Q: What does an optimally tuned hybrid (PBE-based) give for monoclinic Cu2ZnIn2S5 [#8]?
A: The tuned share of exact exchange at short range is 26.5 % and the spread of the Wannier function that it's tuned on is 0.63 Å².

Task: estimate the r²SCAN result for interstitial Be in Ta2GaC MAX phase [P63/mmc].
Answer: binding energy of one added Be atom -0.46 eV, volume that one added Be atom takes up 2.7 Å³ and change of the cell's net moment with one Be atom added 0.00 μB

Task: estimate the r²SCAN result for monoclinic Cd2Si(P2O7)2 [#15].
Answer: shear modulus 35 GPa and Young's modulus 85 GPa

Task: estimate the r2SCAN+rVV10 result for tetragonal MgCdZn2S4 [#121].
Answer: formation energy -1.08 eV per atom

Task: estimate the RPBE result for the (1 1 1) surface of cubic ThGe3 [#221] (slab: large).
Answer: adsorption energy of H by RPBE 0.32 eV, adsorption energy of CH3 by RPBE 0.94 eV and adsorption energy of H less that of CH3 by RPBE -0.62 eV

Task: estimate the r²SCAN result for the (10-14) surface of rhombohedral Sc2MgO [#166] (remark: on (10−14), with the saddle 0.73 eV below the gas).
Answer: barrier to splitting gaseous H2O in r2SCAN 0.00 eV

Task: estimate the r2SCAN+rVV10 result for MgHgCd2Te4 [I-42m].
Answer: magnetic moment 0.00 μB per atom

Q: What does r²SCAN give for the (0 4 1) surface of orthorhombic V2Rh5Ge [#55]?
A: The work function is 4.80 eV.

Q: What does r²SCAN give for hexagonal LaNi6Si4 [#187]?
A: The magnetic moment is 0.00 μB per atom.

Q: What does r²SCAN give for cubic Ba2MgSeO6 [#225]?
A: The magnetic moment is 0.00 μB per atom.

Task: estimate the r2SCAN+rVV10 result for the (1 0 3) surface of chalcopyrite magnesium silicon arsenide [#122].
Answer: surface energy 0.97 J/m²

Q: What does r²SCAN give for triclinic Cu7Sn4ReSe4S8 [#1]?
A: The formation energy is -0.31 eV per atom.